Calculated properties

Compound	System	Theory	Remark	Result
Ga-Zn-O in the amorphous phase (Ga:Zn at. ratio 5:1)	O atom (bonded to 3 Ga; 3.81 Å from the defect) at an O vacancy (charge 0; the missing O was bonded to 3 Ga; nearest metals Ga at 1.5 Å, Ga at 1.7 Å, Ga at 2.9 Å, Ga at 3.0 Å and Zn at 3.5 Å)	HSE06 on r2SCAN geometries	such values missed their lab check; a learned potential made the glass	¹⁷O quadrupolar coupling constant C_Q 5.40 MHz
amorphous In2O3	O atom (bonded to 3 In at 1.99 to 2.11 Å), defect-free, quenched sample 7	LAK on r2SCAN geometries	such values missed their lab check; a learned potential made the glass	¹⁷O quadrupolar coupling constant C_Q 5.20 MHz
Ga-Zn-O in the amorphous phase (Ga:Zn at. ratio 1:2)	O atom (bonded to 1 Ga and 2 Zn; 3.29 Å from the defect) at an O vacancy with one H 3.9 Å away (charge -1; as H on metal; the missing O was bonded to 4 Zn; the metals nearest to the vacant site are Zn at 1.6 Å, Zn at 1.8 Å, Zn at 1.9 Å, Zn at 2.1 Å and Zn at 2.9 Å)	HSE06 on r2SCAN geometries	such values missed their lab check; a learned potential made the glass; it may ionize in a larger cell; metals trap two of the electrons, and in HSE06 such forms are almost never as stable as charge +1	¹⁷O quadrupolar coupling constant C_Q -5.96 MHz
a-In–Ga–Zn–O with cation ratio In:Ga:Zn = 3:2:1	O atom (bonded to 3 In and 1 Zn; 3.43 Å from the defect) at interstitial H (charge -1; as a hydroxyl; nearest metals Ga at 2.3 Å, In at 2.5 Å, Ga at 2.5 Å, In at 2.6 Å and In at 2.9 Å)	LAK on r2SCAN geometries	such values missed their lab check; a learned potential made the glass; metals trap two of the electrons, and in HSE06 such forms are almost never as stable as charge +1; includes a lasting rearrangement of the glass	¹⁷O quadrupolar coupling constant C_Q 2.67 MHz
amorphous Ga-Zn oxide (Ga:Zn = 1:1)	O atom (neighbours Ga at 1.87 Å (which has 4 O), Ga at 1.88 Å (4 O), Ga at 2.03 Å (3 O); 2.61 Å from the defect) at an O vacancy holding one H (charge -1; as H on metal; the missing O was bonded to 2 Ga and 1 Zn; nearest metals Ga at 1.7 Å, Ga at 2.0 Å, Zn at 2.2 Å, Ga at 3.6 Å and Ga at 3.6 Å)	LAK on r2SCAN geometries	such values missed their lab check; a learned potential made the glass; metals trap two of the electrons	¹⁷O quadrupolar coupling constant C_Q 4.96 MHz; quadrupolar asymmetry 0.26
amorphous In-Ga-Zn oxide (In:Ga:Zn = 10:1:1)	O atom (bonded to 3 In and 1 Zn; to 3 In without the defect; 2.79 Å from the defect) at interstitial H (charge -1; as H on metal; nearest metals In at 1.8 Å, In at 2.8 Å, Zn at 2.9 Å, Ga at 3.2 Å and In at 3.2 Å)	LAK on r2SCAN geometries	such values missed their lab check; a learned potential made the glass; usually not the lowest form at this charge; includes a lasting rearrangement of the glass	¹⁷O quadrupolar coupling constant C_Q 2.37 MHz
a-In–Ga–Zn–O with cation ratio In:Ga:Zn = 1:2:1	O atom (bonded to 2 In and 2 Ga; 3.63 Å from the defect) at an O vacancy (charge 0; the missing O was bonded to 2 In, 1 Ga and 1 Zn; nearest metals Zn at 1.7 Å, In at 2.1 Å, In at 2.1 Å, Ga at 2.5 Å and In at 3.3 Å)	HSE06 on r2SCAN geometries	such values missed their lab check; a learned potential made the glass	¹⁷O quadrupolar coupling constant C_Q 2.35 MHz
In-Ga-O in the amorphous phase (In:Ga at. ratio 1:2)	O atom (bonded to 2 In and 2 Ga at 1.95 to 2.39 Å), undefected host, quenched structure no. 3	LAK on r2SCAN geometries	such values missed their lab check; a learned potential made the glass	¹⁷O quadrupolar coupling constant C_Q -2.39 MHz
Ga-Zn-O in the amorphous phase (Ga:Zn at. ratio 1:5)	O atom (bonded to 4 Zn; 2.71 Å from the defect) at an O vacancy holding one H (charge -1; as H on metal; the missing O was bonded to 1 Ga and 2 Zn; nearest metals Ga at 1.5 Å, Zn at 1.5 Å, Zn at 1.9 Å, Zn at 3.1 Å and Zn at 3.2 Å)	LAK on r2SCAN geometries	such values missed their lab check; a learned potential made the glass; it may ionize in a larger cell; metals trap two of the electrons, and in HSE06 such forms are almost never as stable as charge +1	¹⁷O quadrupolar coupling constant C_Q -1.55 MHz
Ga-Zn-O in the amorphous phase (Ga:Zn at. ratio 2:1)	O atom (bonded to 2 Ga and 1 Zn at 1.81 to 2.07 Å), undefected host, quenched structure no. 4	LAK on r2SCAN geometries	such values missed their lab check; a learned potential made the glass	¹⁷O quadrupolar coupling constant C_Q 4.96 MHz
In-Ga-O in the amorphous phase (In:Ga at. ratio 1:5)	O atom (bonded to 3 Ga; 2.42 Å from the defect) at an O vacancy holding one H (charge +1; as H on metal; the missing O was bonded to 4 Ga; nearest metals Ga at 1.9 Å, Ga at 2.1 Å, Ga at 2.5 Å, Ga at 2.7 Å and Ga at 3.0 Å)	HSE06 on r2SCAN geometries	such values missed their lab check; a learned potential made the glass; the structure isn't a minimum in HSE06; includes a lasting rearrangement of the glass	¹⁷O quadrupolar coupling constant C_Q 5.34 MHz
amorphous In-Zn oxide (In:Zn = 1:3)	O atom (bonded to 4 Zn; 3.27 Å from the defect) at interstitial H (charge -1; as a hydroxyl; nearest metals Zn at 2.4 Å, Zn at 2.9 Å, In at 2.9 Å, Zn at 2.9 Å and In at 3.0 Å)	r2SCAN meta-GGA	such values missed their lab check; a learned potential made the glass; it may ionize in a larger cell; metals trap two of the electrons, and in HSE06 such forms are almost never as stable as charge +1; includes a lasting rearrangement of the glass	¹⁷O quadrupolar coupling constant C_Q 1.69 MHz; quadrupolar asymmetry 0.78
In-Ga-O in the amorphous phase (In:Ga at. ratio 1:1)	O atom (bonded to 3 Ga; 3.83 Å from the defect) at an O vacancy holding one H (charge -1; as H on metal; the missing O was bonded to 1 In and 2 Ga; nearest metals Ga at 2.0 Å, Ga at 2.2 Å, In at 2.3 Å, In at 2.8 Å and In at 3.5 Å)	LAK on r2SCAN geometries	such values missed their lab check; a learned potential made the glass; metals trap two of the electrons, and in HSE06 such forms are almost never as stable as charge +1; includes a lasting rearrangement of the glass	¹⁷O quadrupolar coupling constant C_Q 3.81 MHz
a-In–Ga–Zn–O with cation ratio In:Ga:Zn = 1:3:6	O atom (bonded to 1 In and 3 Zn; 3.54 Å from the defect) at an O vacancy holding two H (charge +2; as one H on metal and a hydroxyl; the missing O was bonded to 1 Ga and 3 Zn; nearest metals Ga at 1.6 Å, Zn at 2.1 Å, Zn at 2.1 Å, Zn at 2.6 Å and In at 3.4 Å)	LAK on r2SCAN geometries	such values missed their lab check; a learned potential made the glass	¹⁷O quadrupolar coupling constant C_Q -2.43 MHz
In-Zn-O in the amorphous phase (In:Zn at. ratio 1:1)	O atom (bonded to 3 In and 1 Zn at 2.07 to 2.20 Å), undefected host, quenched structure no. 5	r2SCAN with semicore states	such values missed their lab check; a learned potential made the glass	¹⁷O quadrupolar coupling constant C_Q -2.33 MHz
In-Zn-O in the amorphous phase (In:Zn at. ratio 1:5)	O atom (bonded to 4 Zn; 3.44 Å from the defect) at interstitial H (charge -1; as a hydroxyl; nearest metals Zn at 2.5 Å, Zn at 2.5 Å, Zn at 2.6 Å, Zn at 2.7 Å and In at 2.9 Å)	r2SCAN meta-GGA	such values missed their lab check; a learned potential made the glass; it may ionize in a larger cell; metals trap two of the electrons, and in HSE06 such forms are almost never as stable as charge +1; includes a lasting rearrangement of the glass; the sign means little, as η is near 1	¹⁷O quadrupolar coupling constant C_Q 2.03 MHz; quadrupolar asymmetry 1
a-In–Ga–Zn–O with cation ratio In:Ga:Zn = 3:1:1	O atom (bonded to 3 In and 1 Zn; 3.89 Å from the defect) at interstitial H (charge -1; as H on metal; nearest metals Zn at 1.7 Å, In at 1.8 Å, Zn at 2.8 Å, Ga at 3.1 Å and In at 3.2 Å)	LAK on r2SCAN geometries	such values missed their lab check; a learned potential made the glass; usually not the lowest form at this charge	¹⁷O quadrupolar coupling constant C_Q -2.21 MHz
amorphous In-Ga-Zn oxide (In:Ga:Zn = 3:1:2)	O atom (bonded to 3 In and 1 Zn; 2.82 Å from the defect) at an O vacancy (charge +2; the missing O was bonded to 1 In, 2 Ga and 1 Zn; nearest metals Zn at 2.2 Å, Ga at 2.3 Å, Ga at 2.4 Å, In at 2.5 Å and Zn at 3.4 Å)	r2SCAN meta-GGA	such values missed their lab check; a learned potential made the glass	¹⁷O quadrupolar coupling constant C_Q -3.07 MHz; quadrupolar asymmetry 0.31
In-Ga-O in the amorphous phase (In:Ga at. ratio 2:1)	O atom (bonded to 4 In; 2.62 Å from the defect) at an O vacancy holding one H (charge +1; as H on metal; the missing O was bonded to 4 In; nearest metals In at 2.2 Å, In at 2.2 Å, In at 2.4 Å, In at 2.6 Å and In at 3.6 Å)	LAK on r2SCAN geometries	such values missed their lab check; a learned potential made the glass	¹⁷O quadrupolar coupling constant C_Q -1.19 MHz
In-Zn-O in the amorphous phase (In:Zn at. ratio 2:1)	O atom (bonded to 2 In and 2 Zn at 1.94 to 2.23 Å), undefected host, quenched structure no. 4	r2SCAN with semicore states	such values missed their lab check; a learned potential made the glass; the sign means little, as η is near 1	¹⁷O quadrupolar coupling constant C_Q 2.96 MHz
a-In–Ga–Zn–O with cation ratio In:Ga:Zn = 5:1:3	O atom (bonded to 2 In, 1 Ga and 1 Zn; 3.72 Å from the defect) at an O vacancy (charge +2; the missing O was bonded to 2 In and 2 Zn; nearest metals In at 2.3 Å, In at 2.5 Å, Zn at 2.5 Å, Zn at 2.7 Å and Zn at 2.8 Å)	r2SCAN meta-GGA	such values missed their lab check; a learned potential made the glass; includes a lasting rearrangement of the glass; the sign means little, as η is near 1	¹⁷O quadrupolar coupling constant C_Q -1.06 MHz; quadrupolar asymmetry 0.95
a-In–Ga–Zn–O with cation ratio In:Ga:Zn = 1:4:1	O atom (bonded to 1 In and 2 Ga; 3.44 Å from the defect) at interstitial H (charge -1; as H on metal; nearest metals Ga at 1.6 Å, Ga at 2.1 Å, In at 3.1 Å, Ga at 3.3 Å and Ga at 3.4 Å)	r2SCAN meta-GGA	such values missed their lab check; a learned potential made the glass; usually not the lowest form at this charge; includes a lasting rearrangement of the glass	¹⁷O quadrupolar coupling constant C_Q 5.08 MHz; quadrupolar asymmetry 0.53
amorphous In-Zn oxide (In:Zn = 5:1)	O atom (bonded to 4 In at 2.09 to 2.26 Å), defect-free, quenched sample 5	r2SCAN with semicore states	such values missed their lab check; a learned potential made the glass; the sign means little, as η is near 1	¹⁷O quadrupolar coupling constant C_Q -1.78 MHz
a-In–Ga–Zn–O with cation ratio In:Ga:Zn = 2:3:1	O atom (bonded to 1 In and 2 Ga; 3.72 Å from the defect) at interstitial H (charge +1; as a hydroxyl; nearest metals Ga at 2.4 Å, Ga at 2.5 Å, Ga at 3.2 Å, Ga at 3.2 Å and In at 3.5 Å)	LAK on r2SCAN geometries	such values missed their lab check; a learned potential made the glass; includes a lasting rearrangement of the glass	¹⁷O quadrupolar coupling constant C_Q 5.66 MHz
amorphous In-Zn oxide (In:Zn = 1:2)	O atom (bonded to 1 In and 3 Zn; 3.48 Å from the defect) at an O vacancy holding one H (charge -1; as H on metal; the missing O was bonded to 4 Zn; nearest metals Zn at 1.7 Å, Zn at 1.7 Å, Zn at 1.9 Å, Zn at 2.3 Å and Zn at 3.2 Å)	LAK on r2SCAN geometries	such values missed their lab check; a learned potential made the glass; it may ionize in a larger cell; metals trap two of the electrons, and in HSE06 such forms are almost never as stable as charge +1	¹⁷O quadrupolar coupling constant C_Q 4.52 MHz
InGaZnO$_{4}$ quenched into the amorphous state at 3 K ps⁻¹	O atom (bonded to 2 Ga and 1 Zn; 2.92 Å from the defect) at an O vacancy (charge 0; the missing O was bonded to 1 In, 1 Ga and 1 Zn; nearest metals Ga at 1.6 Å, Zn at 1.6 Å, In at 1.9 Å, Ga at 3.5 Å and Ga at 3.6 Å)	LAK on r2SCAN geometries	such values missed their lab check; a learned potential made the glass	¹⁷O quadrupolar coupling constant C_Q 4.78 MHz
In-Ga-O in the amorphous phase (In:Ga at. ratio 3:1)	O atom (bonded to 3 In; 3.29 Å from the defect) at an O vacancy (charge +2; the missing O was bonded to 2 In and 1 Ga; nearest metals Ga at 2.1 Å, In at 2.5 Å, In at 2.7 Å, In at 3.1 Å and In at 3.2 Å)	HSE06 on r2SCAN geometries	such values missed their lab check; a learned potential made the glass	¹⁷O quadrupolar coupling constant C_Q 3.11 MHz
amorphous In-Ga-Zn oxide (In:Ga:Zn = 1:3:2)	O atom (neighbours Ga at 1.87 Å (which has 4 O), In at 2.14 Å (4 O), In at 2.15 Å (5 O); 3.89 Å from the defect) at interstitial H (charge -1; as H on metal; nearest metals In at 1.8 Å, In at 2.3 Å, Ga at 2.4 Å, Ga at 2.7 Å and Ga at 3.1 Å)	r2SCAN meta-GGA	such values missed their lab check; a learned potential made the glass; usually not the lowest form at this charge; includes a lasting rearrangement of the glass	¹⁷O quadrupolar coupling constant C_Q 5.18 MHz; quadrupolar asymmetry 0.25
a-In–Ga–Zn–O with cation ratio In:Ga:Zn = 5:1:6	O atom (bonded to 2 In and 2 Zn; to 1 In and 2 Zn without the defect; 3.12 Å from the defect) at an O vacancy with one H 2.7 Å away (charge -1; as H on metal; the missing O was bonded to 1 In, 1 Ga and 1 Zn; the metals nearest to the vacant site are Ga at 1.6 Å, Zn at 1.7 Å, In at 2.3 Å, Zn at 3.2 Å and Zn at 3.7 Å)	r2SCAN meta-GGA	such values missed their lab check; a learned potential made the glass; it may ionize in a larger cell; metals trap two of the electrons, and in HSE06 such forms are almost never as stable as charge +1	¹⁷O quadrupolar coupling constant C_Q 2.93 MHz; quadrupolar asymmetry 0.68
a-In–Ga–Zn–O with cation ratio In:Ga:Zn = 1:1:2	O atom (of a hydroxyl; neighbours Zn at 1.99 Å (which has 4 O), In at 2.27 Å (6 O), In at 2.36 Å (6 O); H at 0.967 Å; 0.97 Å from the defect) at interstitial H (charge +1; as a hydroxyl; nearest metals Zn at 2.4 Å, In at 2.6 Å, In at 2.7 Å, Zn at 2.9 Å and Zn at 3.0 Å)	HSE06 on r2SCAN geometries	such values missed their lab check; a learned potential made the glass	¹⁷O quadrupolar coupling constant C_Q -6.70 MHz; quadrupolar asymmetry 0.19
Ga$_{2}$O$_{3}$ (amorphous)	O atom (bonded to 3 Ga; 2.23 Å from the defect) at interstitial H (charge -1; as H on metal; nearest metals Ga at 1.7 Å, Ga at 1.8 Å, Ga at 2.6 Å, Ga at 2.9 Å and Ga at 3.2 Å)	r2SCAN meta-GGA	such values missed their lab check; a learned potential made the glass; usually not the lowest form at this charge	¹⁷O quadrupolar coupling constant C_Q 5.08 MHz; quadrupolar asymmetry 0.04
a-In–Ga–Zn–O with cation ratio In:Ga:Zn = 4:1:1	O atom (bonded to 2 In and 1 Ga at 1.86 to 2.17 Å), undefected host, quenched structure no. 7	LAK on r2SCAN geometries	such values missed their lab check; a learned potential made the glass	¹⁷O quadrupolar coupling constant C_Q 5.24 MHz